DFT results

* SrSc<sub>2</sub>Ni<sub>9</sub> in No. 166: r2SCAN + SOC anisotropy constant K -0.23 MJ/m³, E<sub>MAE</sub> -0.026 meV per magnetic atom
* CrCo<sub>4</sub>Ga<sub>3</sub> in No. 123: r2SCAN + SOC anisotropy constant K -0.0034 MJ/m³, E<sub>MAE</sub> -0.0007 meV per magnetic atom
* Ta<sub>2</sub>MnFe<sub>3</sub> in No. 166: r2SCAN + SOC anisotropy constant K -5.55 MJ/m³, E<sub>MAE</sub> -0.70 meV per magnetic atom
* V5Cr in Cmmm: r2SCAN + SOC anisotropy constant K 0.050 MJ/m³, E<sub>MAE</sub> 0.012 meV per magnetic atom, magnetocrystalline anisotropy field μ₀H_A 0.62 T, magnetic hardness parameter √(K/(μ₀M_s²)) 1.23, theoretical maximum energy product 8 kJ/m³
* LaCuON in No. 129: r2SCAN + SOC anisotropy constant K 0.99 MJ/m³, E<sub>MAE</sub> 0.36 meV per magnetic atom, magnetocrystalline anisotropy field μ₀H_A 12 T, magnetic hardness parameter √(K/(μ₀M_s²)) 5.51, theoretical maximum energy product 8 kJ/m³
* Ca2CoCuN in P4/mmm: r2SCAN + SOC anisotropy constant K -0.38 MJ/m³, E<sub>MAE</sub> -0.21 meV per magnetic atom
* Fe2Rh5Pd in I4/mmm: r2SCAN + SOC anisotropy constant K 0.097 MJ/m³, E<sub>MAE</sub> 0.033 meV per magnetic atom, magnetocrystalline anisotropy field μ₀H_A 0.26 T, magnetic hardness parameter √(K/(μ₀M_s²)) 0.38, theoretical maximum energy product 140 kJ/m³
* Zr<sub>3</sub>Fe<sub>2</sub>In<sub>3</sub> in No. 189: r2SCAN + SOC anisotropy constant K -0.64 MJ/m³, E<sub>MAE</sub> -0.32 meV per magnetic atom
* LaCo<sub>5</sub>Zn<sub>7</sub> in No. 44: r2SCAN + SOC anisotropy constant K 0.77 MJ/m³, E<sub>MAE</sub> 0.18 meV per magnetic atom, magnetocrystalline anisotropy field μ₀H_A 4.3 T, magnetic hardness parameter √(K/(μ₀M_s²)) 2.18, theoretical maximum energy product 40 kJ/m³
* FeNi<sub>3</sub>Pt in No. 2: r2SCAN + SOC anisotropy constant K 2.00 MJ/m³, E<sub>MAE</sub> 0.19 meV per magnetic atom, magnetocrystalline anisotropy field μ₀H_A 4.5 T, magnetic hardness parameter √(K/(μ₀M_s²)) 1.43, theoretical maximum energy product 246 kJ/m³
* Ti<sub>6</sub>Cr<sub>7</sub> in No. 166: r2SCAN + SOC anisotropy constant K -0.014 MJ/m³, E<sub>MAE</sub> -0.016 meV per magnetic atom
* Y2Fe2Ir3B4 in Fmmm: r2SCAN + SOC anisotropy constant K 2.00 MJ/m³, E<sub>MAE</sub> 0.92 meV per magnetic atom